Simulation summary

Calculations on Cu5 La5 O13 (space group P4/m) with r²SCAN yield a shear modulus of 69.8 GPa, a Young's modulus of 183 GPa, a Poisson ratio of 0.31, a density of 7.24 g/cm³, a hydrostatic bulk modulus of 160 GPa and a universal anisotropy index of 0.29.